## intermetallic Au5In4 in C2/m
r²SCAN results
ε2^inter(3 eV): 9.6
ε2^inter(5 eV): 4.2